First-principles data

We ran r2SCAN on an O atom (of a hydroxyl; neighbours Zn at 2.03 Å (which has 5 O), Zn at 2.05 Å (4 O), In at 2.26 Å (6 O); H at 0.969 Å; 0.97 Å from the defect) at interstitial H (charge +1; as a hydroxyl; nearest metals Zn at 2.4 Å, Zn at 2.4 Å, Zn at 2.5 Å, Zn at 2.6 Å and In at 2.8 Å) in amorphous In-Zn-O with In:Zn = 1:2 (remark: such values missed their lab check; a learned potential made the glass) and found that its ¹⁷O quadrupolar coupling constant C_Q is -6.39 MHz and its quadrupolar asymmetry is 0.32.
When an O atom (bonded to 1 In and 2 Ga at 1.84 to 2.05 Å) in non-crystalline In–Ga–Zn oxide with [In]:[Ga]:[Zn] = 1:4:1 (quenched structure 8, no defects) is calculated with r²SCAN with semicore states (remark: such values missed their lab check; a learned potential made the glass), the ¹⁷O quadrupolar coupling constant C_Q is 5.02 MHz.
We ran LAK on r²SCAN geometries on an O atom (bonded to 3 Ga; 3.17 Å from the defect) at an O vacancy holding one H (charge -1; as H on metal; the missing O was bonded to 3 Ga; nearest metals Ga at 1.6 Å, Ga at 1.9 Å, Ga at 2.1 Å, Ga at 3.2 Å and Ga at 3.4 Å) in non-crystalline Ga2O3 (remark: such values missed their lab check; a learned potential made the glass; metals trap two of the electrons) and found that its ¹⁷O quadrupolar coupling constant C_Q is 1.93 MHz.
We ran HSE06 on r²SCAN geometries on an O atom (bonded to 3 In and 1 Ga; 3.91 Å from the defect) at an O vacancy (charge 0; the missing O was bonded to 2 In and 1 Ga; nearest metals Ga at 1.7 Å, In at 1.9 Å, In at 2.4 Å, In at 3.0 Å and Ga at 3.1 Å) in amorphous In-Ga-O with In:Ga = 2:1 (remark: such values missed their lab check; a learned potential made the glass) and found that its ¹⁷O quadrupolar coupling constant C_Q is 1.78 MHz.